Computed values

formula, method, Au-F distance to the leaving ligand in the reactant [Å], total Wiberg-Mayer bond order to the leaving ligand, relaxed force constant of the bond that breaks [N/m], Bader charge on the leaving ligand in the reactant [e], electronic dissociation energy to unrelaxed fragments [kJ/mol]
the gas-phase reaction AuF → Au + F, PBE0-D3(BJ), 1.927, 0.69, 308, -0.56, 278